{"formula": "Ti8ZnCd", "sg": "Cmmm", "xc": "optPBE-vdW", "atomic volume [Å³ per atom]": 17}
{"formula": "Ca2CdI6", "sg": "P-31m, No. 162", "xc": "DFT-LDA", "atomic volume [Å³ per atom]": 36}
{"formula": "Ga3AlAs2Sb2", "sg": "Pmm2", "case": "-0.8% biaxial strain in the (100) plane", "xc": "DFT (r2SCAN)", "atomic volume [Å³ per atom]": 26}
{"formula": "Nb3WCN2", "sg": "Imm2", "xc": "HISS", "atomic volume [Å³ per atom]": 11}
{"formula": "LaCu2InO4", "sg": "P-3m1, No. 164", "case": "-3% biaxial strain in the (0001) plane", "xc": "hybrid DFT (HSE06)", "atomic volume [Å³ per atom]": 15}
{"formula": "Pd2InAl", "sg": "P4/mmm, No. 123", "xc": "optB88-vdW", "atomic volume [Å³ per atom]": 17}
{"formula": "Hf3Te2", "sg": "I4/mmm, No. 139", "xc": "SCAN+rVV10", "atomic volume [Å³ per atom]": 25}
{"formula": "TiCoBi", "sg": "F-43m, No. 216", "xc": "DFT-LDA", "atomic volume [Å³ per atom]": 17}